Q: What does HSE06-D3(BJ)//r²SCAN+rVV10 with a CCSD(T) cluster correction give for the etch step (*Ge)2(*SiH)GeH + CF3(g) → (*Ge)2(*SiH)Ge• + CHF3(g) (CF3• taking H) on Si₀.₅Ge₀.₅(100)-(2×1) with its dimer atoms each bearing one H (1.22 nm² cell) (remark: not checked against measurements; one random arrangement of the alloy)?
A: The adsorption energy before reaction (negative if bound) is -0.14 eV, the reaction energy (from the separated reactants to the separated products) is -1.59 eV, the reaction energy (from the separated reactants to the adsorbed products, before desorption) is -1.75 eV and the desorption energy of the gaseous product is 0.16 eV.

Q: What does HSE06-D3(BJ)//r²SCAN+rVV10 give for the reaction Si3H8(g) → SiH(SiH3)2* + H* (dissociative adsorption) at two bonded surface atoms (bare Si and bare Si) on Si(110) surface with all other surface sites capped by H (1.25 nm² cell) (remark: not checked against measurements)?
A: The adsorption energy before reaction (negative if bound) is -0.84 eV and the reaction energy (from the separated reactants to the product) is -2.77 eV.

Task: estimate the r²SCAN+rVV10 result for the etch step (*O)2(*S)SiF + HF(g) → (*O)2SiF2 + *SH (HF breaking the Si-S back bond; S in place of one of the site's O neighbours) on (101) surface of α-cristobalite SiO₂ with a single-silanol density of 4.9 nm⁻² (1.63 nm² cell) (remark: not checked against measurements).
Answer: adsorption energy before reaction (negative if bound) -0.74 eV and reaction energy (from the separated reactants to the product) -0.20 eV

Q: What does ωB97M-V//r²SCAN+rVV10 give for the reaction O-H* + AlMe2(OiPr) → O-AlMe(OiPr)* + CH4 (first ligand exchange) on α-phase Al₂O₃(0001) surface after hydroxylation, with an areal density of bridging OH of 15.3 nm⁻² (1.37 nm² cell) (remark: not checked against measurements)?
A: The adsorption energy before reaction (negative if bound) is -2.24 eV, the reaction energy (from the separated reactants to the separated products) is -2.58 eV, the reaction energy (from the separated reactants to the separated products, at the best site found) is -3.02 eV, the reaction energy (from the separated reactants to the adsorbed products, before desorption) is -2.76 eV and the desorption energy of the gaseous product is 0.18 eV.

Q: What does r²SCAN+rVV10 give for the reaction O-H* + Ti(OiPr)4 → O-Ti(OiPr)3* + iPrOH (first ligand exchange) on hydroxylated m-HfO₂(-111) with 2.3 terminal and 2.3 bridging OH groups per nm² (1.31 nm² cell) (remark: not checked against measurements)?
A: The adsorption energy before reaction (negative if bound) is -3.39 eV, the reaction energy (from the separated reactants to the separated products) is -3.05 eV and the reaction energy (from the separated reactants to the adsorbed products, before desorption) is -2.79 eV.

Task: estimate the RPBE//r²SCAN+rVV10 result for the etch step (*N)2SiF2 + H2O(g) → (*N)SiF2(OH) + *NH (H2O breaking the Si-N back bond; once the site has reacted with 1 HF; the site also has a dative bond to *NH2) on β-Si₃N₄(0001) with 6.0 × 10^14 cm⁻² NH₂ and 6.0 × 10^14 cm⁻² NH (1.50 nm² cell) (remark: not checked against measurements).
Answer: adsorption energy before reaction (negative if bound) -0.15 eV and reaction energy (from the separated reactants to the product) -0.11 eV

Q: What does RPBE//r²SCAN+rVV10 give for the etch step F2(g) → F (near the surface, with no covalent bond to it) + F (on its neighbour Si), with the surface's C-Si parted (the first reaction of F2 near the C-Si back bond of (*Si)3CF) on 4H-SiC(000-1), with one F on each top C atom (0.98 nm² cell) (remark: not checked against measurements; on the hexagonally stacked one of this polytype's two terraces)?
A: The adsorption energy before reaction (negative if bound) is 0.06 eV and the reaction energy (from the separated reactants to the product) is 0.33 eV.